DFT results

According to r2SCAN + Landauer transport, the MnP-type NiSi (110) twin boundary with P in place of Ni (2.94 solute atoms per nm²) (remark: this method missed its lab check on pure metals' clean boundaries; may not be converged) has a RA_doped − RA_clean of 1.18 fΩ m², a resistance–area product (RA) of 2.35 fΩ m², an average reflection probability R of 58.8 % and an areal Landauer conductance of 0.2496 ×10¹⁵ S/m².
At the rev-vdW-DF2 on r2SCAN+rVV10 geometries level, one niobium atom on free-standing graphene with a single carbon vacancy whose 3 rim atoms are replaced by nitrogen (remark: the same calculation in r2SCAN+rVV10 missed its lab check) shows a binding energy at the global-minimum site with respect to the free atom, positive if bound of 6.57 eV and a ΔE at the most stable site, relative to an adatom on the defect-free sheet of -5.10 eV.
At the rev-vdW-DF2//r2SCAN+rVV10 level, the reaction O-[C3H9Si]* + MoCl5 → O-MoCl4* + [C3H9Si]Cl at a full inhibitor layer of (dimethylamino)trimethylsilane (bound by SiMe3(NMe2) + H* → SiC3H9* + C2H7N; 2.8 per nm²) on Cu2O(100) with 5.6 bridging OH per nm² (a model of copper's native oxide) (1.43 nm² cell) (remark: not checked against measurements; an unconfirmed saddle; its electronic state is in doubt; the adsorbed precursor is ionized, so this holds only at about one per cell) shows an activation energy from the adsorbed state of 3.03 eV.
At the r2SCAN on HSE06 geometries level, oxygen on the carbon site paired with oxygen on the carbon site in 4H-carborundum in P6_3mc (4H polytype, charge -1, spin 1/2, on the hexagonal site of C and the hexagonal site of C, about C1 symmetry, nucleus: Si with 3 C at 1.94 to 1.98 Å and 1 Si at 2.35 Å, 2.9 Å from the atom with the most spin) shows a spin-up minus spin-down electron count in the atom's Voronoi cell of 0.121 electrons.
According to rev-vdW-DF2, substitutional Zn at the Sc site 0.2 Å below the Al/Sc-terminated Al3Sc(111) surface has a signed vertical distance of Zn above the clean slab's top atoms of 0.36 Å, a Zn offset from the lattice site of 0.60 Å, a d_min(Zn–Al) of 2.89 Å, a Bader net atomic charge Q(Zn) of -0.23 e and a maximum host-atom displacement Δr_max of 0.10 Å.
At the optB88-vdW//rev-vdW-DF2 level, the splitting of surface-bound MoH into adsorbed molybdenum and hydrogen atoms on Si-terminated Mo5Si3(110) (remark: this method puts whole depositions too far uphill) shows an energy of reaction with all species adsorbed separately of 0.06 eV.
At the r2SCAN ΔSCF on HSE06 geometries level, an Al atom (bonded to 5 O at 1.82 to 1.87 Å; 4.0 Å into the amorphous Al2O3 from the interface) in a stack of Al2O3-covered, cation-terminated In0.5Ga0.5As(001) (remark: atoms' shifts narrowly missed their lab check; one small model of the interface; the alloy is an ordered stand-in; the frozen core made Al's shifts 12% off in test molecules) shows an Al 2p binding energy shift relative to the average inside the amorphous Al2O3 of -0.22 eV.
According to transition-state theory on RPBE with r2SCAN+rVV10's prefactor, a single adatom of Ru on Ta(110) with one quarter of its top-layer sites taken by Pd (remark: not checked against measurements; the added element's arrangement is assumed) has a single-path hopping rate in the most favourable direction at 25 °C of 2.5e-07 s⁻¹, a single-path hopping rate in the most favourable direction at 100 °C of 0.0016 s⁻¹, a single-path hopping rate in the most favourable direction at 250 °C of 36 s⁻¹ and a single-path hopping rate in the most favourable direction at 400 °C of 9300 s⁻¹.